Relaxed structures from a DFT study of N on O's site next to a vacancy of Al in LaAlO3 (R-3c)

They can include metastable forms, forms that only their symmetry keeps from distorting, and reference structures, such as a clean host or a free molecule. Many lattices were held, and may come from another functional. Learned potentials proposed many of the starting structures, and made any amorphous part.

A supercell with the defect (15 Al, 16 La, 1 N and 47 O atoms, charge +1, net moment 1 μB), relaxed in r2SCAN:
79
Lattice="0 -6.1994 8.7408 -5.3688 3.0997 8.7408 -5.3688 -3.0997 -8.7408" pbc="T T T"
La -5.413 -3.131 -5.437
O -5.245 -4.658 -3.27
O -4.115 -2.234 -3.327
O -6.805 -2.418 -3.23
Al -5.391 -3.105 -2.195
La -5.428 -6.155 -1.141
O -3.933 -3.782 -1.14
La -8.041 -1.633 -1.098
La -2.691 -1.564 -1.088
O -5.461 -1.541 -1.087
O -6.598 -3.966 -1.021
Al -8.033 -4.65 0.01
O -1.477 -0.637 1.034
O -5.205 -7.817 1.087
O -6.799 -5.571 1.15
O -4.181 -5.288 1.084
O -7.918 -3.13 1.145
La -5.323 -3.061 1.072
O -2.584 -3.09 1.051
O -9.557 -0.97 1.13
O -6.836 -0.688 1.057
O -4.15 -0.869 1.163
Al -5.389 -6.346 2.077
Al -8.151 -1.555 2.143
Al -2.657 -1.537 2.164
La -8.272 -4.779 3.182
O -1.162 -2.206 3.19
O -8.194 0.001 3.248
O -6.602 -7.047 3.299
O -3.992 -6.732 3.276
La -2.75 -4.536 3.333
O -3.792 -2.406 3.268
O -6.551 -2.214 3.264
O -2.746 0.025 3.291
O -9.242 -2.458 3.36
La -5.294 -0.044 3.359
O -5.789 -4.298 3.465
N -6.385 -3.292 4.116
Al -8.02 -7.732 4.384
Al -2.692 -7.739 4.363
Al -10.722 -3.092 4.369
O -7.858 -6.071 5.392
O -1.422 -3.76 5.414
La -2.861 -1.637 5.391
La -5.302 -6.199 5.48
O -2.554 -6.232 5.489
O -9.439 -4.008 5.497
La -8.06 -1.476 5.481
O -6.817 0.678 5.487
O -4.088 0.978 5.478
O -4.1 -4.095 5.617
O -5.258 -1.43 5.551
Al -2.669 -4.675 6.586
Al -5.379 0.039 6.59
Al -8.186 -4.756 6.654
O -6.576 -5.237 7.499
O -8.098 -3.106 7.527
O -1.205 -5.281 7.604
La -5.301 -3.051 7.554
O -5.525 1.551 7.649
O -9.284 -5.632 7.725
O -2.748 -3.086 7.663
O -6.629 -0.879 7.704
O -3.924 -0.633 7.676
O -3.877 -5.576 7.761
Al -5.368 -6.193 8.745
Al -8.052 -1.556 8.736
Al -5.381 3.07 8.742
O -5.325 -4.658 9.81
La -2.743 -4.687 9.818
O -4.145 -2.25 9.787
La -5.421 -0.032 9.812
La -8.006 -4.66 9.872
O -6.863 -2.453 9.871
Al -5.446 -3.137 10.9
O -6.65 -4.022 12.036
O -3.983 -3.832 11.977
O -5.477 -1.574 12.014
La -5.439 -3.123 14.19

A supercell with the defect (15 Al, 16 La, 1 N and 47 O atoms, charge +1, net moment 1 μB), relaxed in HSE06:
79
Lattice="0 -6.1994 8.7408 -5.3688 3.0997 8.7408 -5.3688 -3.0997 -8.7408" pbc="T T T"
La -5.413 -3.131 -5.44
O -5.221 -4.657 -3.27
O -4.133 -2.213 -3.334
O -6.824 -2.44 -3.22
Al -5.39 -3.103 -2.196
La -5.428 -6.151 -1.145
O -3.914 -3.759 -1.149
La -8.035 -1.64 -1.095
La -2.691 -1.565 -1.088
O -5.479 -1.539 -1.087
O -6.577 -3.985 -1.011
Al -8.03 -4.651 0.013
O -2.561 -3.086 1.04
O -6.857 -0.666 1.047
O -1.495 -0.608 1.031
O -5.166 -7.822 1.089
O -4.203 -5.263 1.077
La -5.322 -3.058 1.071
O -9.577 -1.003 1.132
O -6.817 -5.604 1.155
O -7.89 -3.134 1.151
O -4.17 -0.885 1.175
Al -5.383 -6.352 2.073
Al -8.155 -1.556 2.142
Al -2.656 -1.539 2.164
La -8.282 -4.783 3.18
O -1.137 -2.19 3.176
O -8.23 0.007 3.241
O -6.58 -7.069 3.305
O -3.977 -6.699 3.275
La -2.736 -4.537 3.33
O -3.763 -2.428 3.271
O -6.54 -2.181 3.262
O -2.763 0.021 3.3
O -9.222 -2.48 3.369
La -5.283 -0.034 3.368
O -5.838 -4.261 3.464
N -6.423 -3.254 4.091
Al -8.017 -7.732 4.387
Al -2.694 -7.739 4.362
Al -10.721 -3.093 4.367
O -7.835 -6.064 5.382
O -1.44 -3.736 5.404
La -2.859 -1.637 5.388
La -5.302 -6.195 5.479
O -2.528 -6.235 5.491
O -9.464 -4.036 5.506
La -8.069 -1.471 5.482
O -5.224 -1.422 5.549
O -6.837 0.65 5.488
O -4.103 1.007 5.479
O -4.111 -4.118 5.625
Al -2.669 -4.675 6.584
Al -5.377 0.036 6.59
Al -8.187 -4.764 6.655
O -6.559 -5.212 7.487
O -8.126 -3.108 7.523
O -1.182 -5.254 7.597
La -5.294 -3.052 7.553
O -5.559 1.548 7.65
O -9.261 -5.669 7.727
O -2.768 -3.084 7.663
O -6.609 -0.911 7.706
O -3.907 -0.611 7.68
O -3.855 -5.599 7.77
Al -5.367 -6.193 8.745
Al -8.052 -1.558 8.733
Al -5.379 3.067 8.742
O -5.308 -4.654 9.802
La -2.749 -4.688 9.817
O -4.16 -2.231 9.786
La -5.423 -0.037 9.807
La -8 -4.666 9.874
O -6.884 -2.472 9.881
Al -5.448 -3.141 10.899
O -6.633 -4.051 12.039
O -3.97 -3.826 11.967
O -5.491 -1.58 12.016
La -5.44 -3.121 14.194

A supercell with the defect (15 Al, 16 La, 1 N and 47 O atoms, charge +1, net moment 1 μB), relaxed in PBEsol:
79
Lattice="0 -6.1994 8.7408 -5.3688 3.0997 8.7408 -5.3688 -3.0997 -8.7408" pbc="T T T"
La -5.417 -3.135 -5.435
O -5.223 -4.62 -3.325
O -4.143 -2.173 -3.316
O -6.833 -2.403 -3.182
Al -5.387 -3.105 -2.197
O -3.901 -3.795 -1.189
La -5.422 -6.161 -1.144
La -8.032 -1.654 -1.092
La -2.689 -1.57 -1.095
O -6.568 -4.021 -1.027
O -5.47 -1.577 -1.032
Al -8.028 -4.654 0.01
O -5.174 -7.764 1.013
O -2.565 -3.04 0.978
O -4.207 -5.223 1.09
O -7.905 -3.09 1.093
La -5.317 -3.054 1.074
O -6.858 -0.629 1.076
O -1.504 -0.562 1.05
O -6.831 -5.556 1.198
O -9.595 -0.953 1.184
O -4.182 -0.843 1.22
Al -5.386 -6.334 2.071
Al -8.154 -1.549 2.15
Al -2.657 -1.536 2.163
O -1.13 -2.223 3.137
O -3.967 -6.73 3.24
La -8.274 -4.783 3.179
O -6.53 -2.219 3.229
O -6.573 -7.101 3.293
La -2.721 -4.551 3.322
O -3.765 -2.478 3.253
O -8.223 -0.027 3.3
O -9.214 -2.515 3.356
La -5.297 -0.042 3.369
O -2.758 -0.022 3.358
O -5.818 -4.304 3.525
N -6.426 -3.274 4.113
Al -8.021 -7.733 4.389
Al -2.7 -7.736 4.361
Al -10.72 -3.092 4.367
O -7.846 -6.035 5.334
O -2.545 -6.185 5.427
O -1.453 -3.699 5.418
La -2.873 -1.641 5.384
La -5.303 -6.187 5.476
O -9.473 -3.996 5.546
La -8.055 -1.479 5.473
O -5.247 -1.387 5.468
O -6.852 0.695 5.536
O -4.115 1.043 5.498
O -4.139 -4.071 5.666
Al -2.669 -4.674 6.582
Al -5.378 0.035 6.586
Al -8.182 -4.771 6.652
O -6.551 -5.255 7.459
O -1.169 -5.301 7.549
O -8.116 -3.148 7.588
La -5.291 -3.07 7.567
O -3.896 -0.663 7.623
O -9.253 -5.716 7.709
O -2.75 -3.133 7.723
O -6.594 -0.959 7.683
O -5.548 1.497 7.719
O -3.847 -5.636 7.754
Al -5.37 -6.193 8.746
Al -8.052 -1.558 8.729
Al -5.38 3.069 8.742
O -5.316 -4.6 9.731
La -2.752 -4.68 9.815
O -4.172 -2.193 9.794
La -5.419 -0.026 9.8
La -8.009 -4.653 9.868
O -6.901 -2.427 9.934
Al -5.445 -3.137 10.9
O -3.96 -3.86 11.929
O -6.623 -4.091 12.021
O -5.482 -1.616 12.072
La -5.44 -3.114 14.192

A supercell with the defect (15 Al, 16 La, 1 N and 47 O atoms, charge +1, net moment 1 μB), relaxed in RPBE:
79
Lattice="0 -6.1994 8.7408 -5.3688 3.0997 8.7408 -5.3688 -3.0997 -8.7408" pbc="T T T"
La -5.415 -3.131 -5.435
O -5.233 -4.617 -3.327
O -4.137 -2.177 -3.311
O -6.827 -2.394 -3.188
Al -5.388 -3.105 -2.196
O -3.91 -3.805 -1.183
La -5.42 -6.163 -1.141
La -8.034 -1.644 -1.093
La -2.69 -1.568 -1.094
O -6.578 -4.019 -1.037
O -5.47 -1.578 -1.031
Al -8.031 -4.651 0.008
O -5.187 -7.757 1.009
O -2.572 -3.04 0.983
O -4.198 -5.229 1.097
O -7.911 -3.086 1.091
La -5.32 -3.057 1.078
O -6.85 -0.635 1.085
O -1.497 -0.568 1.056
O -6.822 -5.54 1.195
O -9.583 -0.935 1.178
O -4.176 -0.837 1.213
Al -5.389 -6.329 2.075
Al -8.155 -1.549 2.149
Al -2.661 -1.536 2.166
O -1.145 -2.226 3.147
O -3.973 -6.747 3.24
La -8.272 -4.778 3.179
O -6.538 -2.251 3.249
O -6.583 -7.099 3.285
La -2.735 -4.549 3.326
O -9.227 -2.509 3.344
O -3.785 -2.471 3.251
O -8.208 -0.036 3.306
La -5.305 -0.051 3.367
O -2.758 -0.021 3.358
O -5.788 -4.343 3.528
N -6.398 -3.312 4.143
Al -8.024 -7.732 4.387
Al -2.698 -7.738 4.361
Al -10.722 -3.089 4.366
O -7.85 -6.034 5.334
O -2.549 -6.182 5.423
O -1.442 -3.703 5.427
La -2.865 -1.636 5.389
La -5.304 -6.189 5.476
O -9.451 -3.977 5.535
La -8.054 -1.487 5.477
O -5.256 -1.397 5.476
O -6.845 0.7 5.534
O -4.11 1.037 5.497
O -4.133 -4.061 5.656
Al -8.178 -4.765 6.647
Al -2.671 -4.672 6.581
Al -5.378 0.035 6.585
O -6.556 -5.261 7.46
O -1.18 -5.308 7.553
O -8.1 -3.146 7.585
La -5.299 -3.068 7.557
O -3.9 -0.663 7.623
O -9.263 -5.698 7.7
O -3.856 -5.63 7.745
O -2.748 -3.132 7.724
O -6.601 -0.948 7.684
O -5.538 1.501 7.717
Al -5.37 -6.192 8.746
Al -8.051 -1.556 8.732
Al -5.383 3.073 8.74
O -5.32 -4.6 9.731
La -2.749 -4.678 9.816
O -4.169 -2.195 9.794
La -5.418 -0.024 9.804
La -8.012 -4.651 9.866
O -6.896 -2.422 9.93
Al -5.446 -3.136 10.899
O -3.964 -3.857 11.933
O -6.628 -4.087 12.017
O -5.484 -1.614 12.073
La -5.438 -3.113 14.189
